Relaxed structures from a DFT study of interstitial O near the interface of orthorhombic Hf0.5Zr0.5O2(100) on amorphous SiO2

They can include metastable forms and reference structures, such as a clean host or a free molecule. Learned potentials proposed many of the starting structures, and made any amorphous part.

A periodic cell (Hf50O349Si74Zr50, charge +1, net moment 1 μB), relaxed in HSE06:
523
Lattice="11.3553 11.343 0 -11.2586 11.343 0 0 0 25.8547" pbc="T T T"
O -1.574 19.337 0.043
O 2.912 5.932 0.121
O 4.999 7.434 0.142
O 0.795 12.377 0.075
O -0.059 21.597 0.061
O -6.336 7.655 0.244
O 7.236 8.841 0.23
O -4.46 12.404 0.199
O 6.747 12.359 0.223
O 2.929 17.344 0.165
O 0.358 6.814 0.277
O -4.019 8.861 0.264
O 9.332 13.195 0.268
O -1.895 13.291 0.278
O 0.407 18.153 0.321
O -8.86 10.913 0.393
O -6.369 15.371 0.376
O 4.926 15.49 0.445
Hf 3.327 8.829 0.614
Zr -2.183 4.109 0.938
Zr -8.838 13.182 0.949
Hf 1.087 4.987 0.961
Zr -0.033 8.745 1.001
Hf -7.743 9.294 1.049
Zr -2.14 15.485 0.967
Hf 1.154 16.352 0.975
Zr 2.48 13.245 1.085
Zr 0.035 19.949 1.226
Zr 4.698 5.71 1.29
Zr 6.819 10.634 1.326
Zr -4.471 10.683 1.301
Zr 4.705 17.211 1.319
Hf -3.037 7.391 1.375
Hf 10.519 11.955 1.432
Hf -5.318 14.077 1.382
Hf 5.988 14.17 1.4
Hf -3.029 18.739 1.41
Hf -0.824 12.015 1.49
O 2.987 10.876 1.706
O -0.395 3.681 1.822
O 1.786 8.267 1.841
O 8.766 10.765 1.772
O -7.014 12.937 1.784
O -4.696 6.223 1.869
O -2.558 10.847 1.87
O 4.309 13.03 1.925
O -0.334 15.034 1.851
O -4.644 17.504 1.852
O 1.91 19.809 1.896
O 2.039 3.438 2.432
O -5.986 10.101 2.419
O -3.557 14.671 2.45
O 7.779 14.747 2.441
O 0.938 1.112 2.458
O -1.346 7.975 2.477
O 2.067 14.803 2.484
O -2.389 5.652 2.57
O 4.151 8.05 2.553
O -0.249 10.263 2.612
O 1.005 12.476 2.573
O -2.358 16.973 2.596
O -1.363 19.298 2.582
O 3.25 5.643 2.659
O -7.147 7.933 2.662
O 5.449 10.307 2.654
O 3.26 16.958 2.676
O -0.246 21.6 2.699
O -4.803 12.386 2.773
O 6.606 12.534 2.779
O 0.722 6.048 2.943
O -3.802 8.697 2.945
O 7.46 8.705 2.918
O 0.746 17.502 2.934
O 2.979 10.745 3.009
O -8.299 10.753 3.046
O -5.97 15.416 2.963
O 5.367 15.431 3.034
O -1.49 1.649 3.105
O -1.457 13.011 3.174
Zr 0.279 2.886 3.612
Zr 2.445 7.373 3.58
Zr -6.688 11.864 3.628
Zr 2.478 18.7 3.628
Zr -4.22 5.163 3.659
Zr -2.059 9.702 3.681
Zr 9.248 9.729 3.734
Zr 0.296 14.259 3.662
Zr -4.2 16.483 3.663
Zr 4.904 12.034 3.78
Hf 3.426 4.119 4.017
Hf -0.974 6.325 3.977
Hf -5.652 8.612 3.969
Hf 5.607 8.659 3.952
Hf -10.057 10.909 3.988
Hf 8.085 13.228 4.042
Hf -0.957 17.684 4.033
Hf 1.068 10.962 4.109
Hf -3.322 13.167 4.05
Hf 3.497 15.465 4.051
O 5.826 6.576 4.44
O -0.977 4.256 4.511
O -5.466 6.566 4.481
O 1.254 8.856 4.481
O 8.096 11.153 4.539
O -7.739 13.373 4.465
O 3.58 13.377 4.516
O -0.917 15.632 4.546
O 1.296 20.161 4.507
O -3.196 11.11 4.553
O 0.519 1.318 5.024
O -1.714 8.123 5.021
O -6.233 10.363 5.035
O 2.761 5.856 5.106
O 5.019 10.419 5.104
O 0.5 12.702 5.112
O -3.967 14.932 5.063
O 7.364 14.943 5.076
O 2.807 17.191 5.134
O -1.696 19.474 5.064
O 1.691 3.586 5.223
O -2.812 5.862 5.212
O 3.944 8.127 5.221
O -2.788 17.202 5.221
O -7.354 8.108 5.261
O -0.602 10.429 5.253
O 6.243 12.675 5.347
O 1.744 14.923 5.254
O -0.542 21.752 5.275
O -5.056 12.657 5.359
O 6.964 8.875 5.648
O 0.198 6.564 5.699
O -4.328 8.844 5.659
O -8.82 11.125 5.71
O 2.455 11.125 5.651
O -6.558 15.645 5.695
O 4.749 15.649 5.736
O 0.239 17.91 5.721
O -2.115 13.405 5.788
O 9.244 13.408 5.784
Zr -2.185 4.13 6.308
Zr 4.575 6.382 6.259
Zr 0.078 8.632 6.26
Zr -4.448 10.908 6.293
Zr 6.871 10.899 6.328
Zr -8.943 13.176 6.282
Zr 2.363 13.182 6.317
Zr -2.159 15.462 6.317
Zr 4.628 17.727 6.299
Zr 0.127 20.004 6.278
Hf 1.376 5.169 6.649
Hf -3.18 7.452 6.582
Hf -7.655 9.71 6.616
Hf 3.64 9.722 6.625
Hf 10.432 12.005 6.621
Hf -3.144 18.807 6.593
Hf -0.926 12.033 6.673
Hf -5.403 14.252 6.668
Hf 5.915 14.279 6.701
Hf 1.411 16.514 6.675
O -4.873 6.267 7.114
O 1.919 8.596 7.113
O -4.836 17.622 7.098
O 1.972 19.945 7.138
O -0.351 4.026 7.17
O -2.633 10.876 7.197
O 8.685 10.877 7.186
O -7.125 13.127 7.192
O 4.189 13.132 7.206
O -0.317 15.359 7.183
O 0.837 1.166 7.586
O -1.412 7.984 7.623
O 0.881 12.503 7.622
O -1.367 19.332 7.642
O 3.153 5.702 7.671
O -5.899 10.263 7.653
O 5.407 10.273 7.68
O -3.635 14.814 7.724
O 7.684 14.817 7.732
O 3.196 17.039 7.701
O -2.529 5.725 7.839
O 4.269 8.026 7.839
O -0.277 10.247 7.816
O -2.489 17.073 7.839
O -0.222 21.593 7.828
O 1.995 3.432 7.928
O -7.034 8.013 7.866
O -4.74 12.539 7.99
O 6.573 12.542 7.985
O 2.037 14.773 7.951
O 0.763 6.311 8.324
O -3.784 8.6 8.314
O 7.517 8.625 8.303
O 3.058 10.875 8.34
O 0.808 17.649 8.345
O -1.523 1.789 8.43
O -8.231 10.854 8.369
O -1.482 13.14 8.432
O -6.013 15.344 8.41
O 5.297 15.341 8.431
Zr 0.189 2.915 8.948
Zr -4.358 5.26 8.927
Zr 2.506 7.46 8.87
Zr -2.085 9.757 8.89
Zr 9.233 9.767 8.892
Zr -4.319 16.595 8.91
Zr 2.556 18.807 8.892
Zr -6.51 12.009 8.963
Zr 4.798 12.019 8.978
Zr 0.237 14.263 8.971
Hf -10.076 10.844 9.149
Hf 1.213 10.858 9.149
Hf -1.087 6.442 9.177
Hf -1.047 17.795 9.187
Hf 3.43 4.061 9.347
Hf -5.598 8.736 9.291
Hf 5.702 8.741 9.289
Hf -3.333 13.299 9.363
Hf 7.992 13.304 9.361
Hf 3.474 15.416 9.372
O 1.221 8.802 9.636
O -5.605 6.643 9.686
O 5.709 6.651 9.669
O 1.258 20.135 9.655
O -0.989 4.383 9.824
O -0.931 15.734 9.836
O -2.994 11.309 9.975
O 8.313 11.311 9.981
O -7.707 13.342 10
O 3.586 13.344 10.006
O 0.667 1.247 10.082
O 0.677 12.592 10.119
O 2.738 5.854 10.237
O -1.694 8.177 10.22
O -6.123 10.501 10.24
O -1.654 19.533 10.228
O 5.144 10.498 10.261
O 2.777 17.205 10.264
O -2.886 6.001 10.401
O -0.585 10.403 10.36
O -3.948 15.082 10.403
O 7.353 15.081 10.411
O -2.84 17.345 10.392
O -0.536 21.754 10.364
O -7.41 8.239 10.548
O 3.897 8.226 10.521
O 1.615 3.569 10.618
O -5.051 12.827 10.634
O 6.245 12.823 10.632
O 1.659 14.916 10.643
O -4.265 8.99 10.929
O 7.024 8.996 10.927
O 0.02 6.581 10.998
O -6.581 15.684 11.035
O 0.056 17.929 11.02
O -2.15 2.243 11.148
O -9.046 10.865 11.113
O 2.271 10.88 11.104
O -2.092 13.585 11.142
O 4.71 15.688 11.057
Zr 4.459 6.431 11.433
Zr 0.137 8.689 11.436
Zr -2.267 4.308 11.499
Zr -9.079 12.912 11.509
Zr 2.218 12.921 11.528
Zr -2.213 15.648 11.494
Zr 4.497 17.79 11.457
Zr 0.18 20.042 11.453
Zr -4.558 10.989 11.685
Zr 6.727 10.995 11.693
Hf -1.268 11.781 11.668
Hf 10.011 11.774 11.667
Hf 1.233 5.286 11.84
Hf -3.07 7.588 11.835
Hf -3.025 18.932 11.826
Hf 1.267 16.637 11.876
O -4.926 6.427 12.149
O 6.387 6.409 12.138
Hf -5.354 14.412 12.103
Hf 5.941 14.418 12.119
O 1.834 8.261 12.256
Hf -7.965 9.549 12.342
Hf 3.361 9.532 12.286
O 1.867 19.621 12.293
O -0.441 4.013 12.503
O -0.403 15.352 12.547
O 0.265 1.5 12.567
O -2.846 11.156 12.596
O 8.437 11.156 12.604
O 0.318 12.851 12.613
O 3.016 5.819 12.813
O 3.043 17.197 12.84
O -1.408 8.205 12.868
O -0.339 10.348 12.938
O -1.369 19.554 12.876
O -0.315 21.702 12.944
O -2.535 5.831 12.996
O -7.799 12.305 12.957
O 3.498 12.355 12.978
O -2.481 17.18 12.974
O -6.124 10.404 13.081
O 5.162 10.422 13.085
O -5.184 12.632 13.129
O 6.106 12.64 13.142
O -6.693 7.78 13.185
O 4.621 7.769 13.154
O -3.808 15.184 13.211
O 7.485 15.189 13.22
O 1.884 3.269 13.263
O 1.927 14.641 13.304
Si 0.268 2.877 13.39
Si 0.317 14.225 13.444
O -4.013 8.328 13.52
O 7.285 8.322 13.509
O -6.749 14.751 13.546
Si -5.199 7.286 13.566
Si 6.109 7.269 13.553
O 4.567 14.789 13.578
O 0.813 5.857 13.759
Si -6.466 11.858 13.777
Si 4.82 11.87 13.794
O 0.846 17.222 13.791
Si -0.957 9.289 14.015
Si -0.937 20.646 14.022
Si -3.511 5.184 14.145
O 2.717 9.868 14.147
Si -3.442 16.525 14.128
O -8.606 9.885 14.205
Si 2.291 6.117 14.305
Si 2.322 17.5 14.338
Si 3.154 3.495 14.376
Si 3.209 14.88 14.404
O -4.826 6.067 14.607
O -4.761 17.398 14.598
O -0.312 2.649 14.827
O 0.329 8.716 14.788
O 0.345 20.1 14.818
O -0.236 13.984 14.893
Si 1.899 8.918 15.145
O -2.076 9.589 15.141
O 9.182 9.599 15.128
O 2.892 4.876 15.158
O 2.564 7.438 15.16
O 2.947 16.265 15.182
O 2.566 18.816 15.214
Si 1.907 20.302 15.208
O -6.505 11.998 15.401
O 4.781 12.013 15.42
O -2.546 16.322 15.449
O -2.657 4.971 15.493
O -8.405 13.674 15.461
O 2.923 13.733 15.511
O -10.946 11.611 15.973
O 0.41 11.605 16.013
Si -0.264 1.754 16.17
Si -0.212 13.071 16.229
O -1.8 7.321 16.445
Si -7.171 13.149 16.359
Si 4.144 13.168 16.4
O -1.72 18.682 16.405
O -6.214 14.466 16.504
Si -2.067 8.912 16.631
O -1.758 12.863 16.645
O 9.55 12.942 16.611
O 5.148 14.44 16.597
Si -2.065 20.258 16.613
Si -1.923 5.74 16.729
O 1.825 9.515 16.662
Si -1.83 17.098 16.688
O 1.796 20.911 16.727
O -0.52 4.989 17.02
Si 0.589 10.434 17.144
O -0.449 16.331 17.051
O 0.57 2.627 17.24
Si 0.537 21.834 17.163
O 0.569 13.941 17.344
O -3.777 14.382 17.297
O -3.487 9.122 17.434
O 7.77 9.079 17.418
O -0.806 9.613 17.392
O -0.849 21.001 17.396
O 7.562 14.353 17.477
Si -5.236 14.901 17.712
Si 6.088 14.847 17.847
O -7.591 12.719 17.869
O 3.68 12.734 17.898
Si -2.585 13.49 17.88
Si 8.813 13.48 17.937
Si -0.17 3.799 18.073
O -2.688 5.529 18.119
Si -0.192 15.136 18.133
O -5.182 16.484 18.071
O -2.638 16.915 18.051
O 6.13 16.428 18.222
O 0.967 11.199 18.515
O -10.597 11.356 18.52
O -1.481 3.078 18.731
O -1.554 14.44 18.703
O 8.296 12.212 18.769
O -3.226 12.3 18.75
Si -4.202 8.876 18.898
Si 7.088 8.857 18.901
Si -3.938 17.107 18.94
Si -3.972 5.763 19.036
O -5.721 14.095 19.022
O 5.577 13.994 19.123
O 0.792 4.342 19.219
O -5.813 9.031 19.191
O 5.487 9.043 19.218
O -3.986 7.339 19.298
O 7.285 7.318 19.302
Si -7.012 13.181 19.333
Si 4.235 13.134 19.388
O 0.686 15.642 19.365
O 1.298 6.922 19.682
O 1.394 18.167 19.714
O -3.481 9.914 19.904
O 7.846 9.867 19.903
Si 0.356 10.944 19.982
O -1.204 11.216 19.959
Si -2.781 11.36 19.983
O 0.672 20.658 19.976
Si 0.36 22.225 20.015
Si 8.528 11.312 20.079
O -6.548 11.878 20.141
O 4.579 11.784 20.179
Si 1.219 5.425 20.302
O 0.6 9.402 20.312
O -3.788 16.272 20.302
O -8.184 8.67 20.423
O 3.119 8.69 20.433
O 10.083 11.126 20.362
O -7.963 14.001 20.371
Si 1.19 16.725 20.42
O -3.842 5.028 20.463
O 3.326 13.963 20.461
Si 1.595 8.201 20.639
Si -6.583 8.764 20.616
Si 4.719 8.757 20.638
Si 1.634 19.529 20.555
O 2.675 5.096 20.903
O -10.173 11.676 21.135
O 1.009 11.938 21.066
O 2.603 16.339 21.068
O 5.092 15.711 21.247
O -3.157 12.098 21.345
O 7.9 12.106 21.313
O -6.145 15.645 21.279
Si 3.582 3.881 21.429
O -6.068 7.428 21.376
O 5.213 7.392 21.356
Si 3.61 15.187 21.516
O 0.182 5.439 21.556
Si -4.598 15.873 21.63
O -6.23 9.923 21.692
O 5.063 9.895 21.746
Si -6.546 11.494 21.717
Si 6.609 15.922 21.721
O 0.177 16.886 21.678
Si 4.612 11.434 21.764
O 1.107 19.292 22.075
O 1.192 7.773 22.151
O -3.947 14.52 22.189
O 7.206 14.531 22.261
O -7.95 11.769 22.412
Si -3.951 12.936 22.431
O 3.174 11.58 22.465
Si 1.623 12.004 22.543
O -5.45 12.356 22.531
Si 7.171 12.938 22.451
Si -9.533 11.939 22.576
O 5.651 12.391 22.557
O -4.542 17.081 22.711
Si 0.507 6.442 22.788
Si 5.57 6.872 22.845
Si 0.495 17.986 22.832
O -4.8 5.728 22.867
Si -5.814 6.995 22.916
O 3.33 3.59 23.005
O 3.493 14.885 23.118
O 1.357 2.063 23.158
O 1.457 13.452 23.242
O 0.817 10.986 23.528
O 4.277 6.218 23.563
O 1.67 5.849 23.745
O -0.828 6.666 23.656
O 6.138 8.117 23.741
O -10.044 10.87 23.695
O 4.159 18.007 23.672
O -0.848 18.144 23.71
O -5.106 8.192 23.772
O -3.135 12.736 23.817
O 8.013 12.678 23.815
O 1.67 17.576 23.851
Si 2.464 2.801 24.127
Si 2.597 14.1 24.228
Si 2.954 6.546 24.444
O 2.868 8.126 24.665
Si 2.889 18.28 24.667
O -7.989 13.035 24.965
Si 0.665 10.977 25.114
O 3.342 12.971 25.115
Si 5.869 8.569 25.248
O 2.743 19.807 25.172
Si -1.077 6.421 25.252
Si -5.4 8.679 25.265
Si -10.158 11.083 25.274
Si 7.927 13.194 25.315
Si -3.291 13.259 25.303
Si -1.052 17.805 25.292
O 1.861 3.547 25.498
O -0.597 4.789 25.547
O -6.078 10.1 25.647
O 1.946 14.878 25.56
O -0.551 16.164 25.566
O 5.053 9.906 25.723
O 7.466 14.707 25.676
O -3.799 14.751 25.671
O 0.586 1.203 25.79
O -2.633 5.882 25.812
O -1.612 7.976 25.774
O 1.609 9.894 25.848
O -0.75 10.489 25.767
O -2.599 17.247 25.827
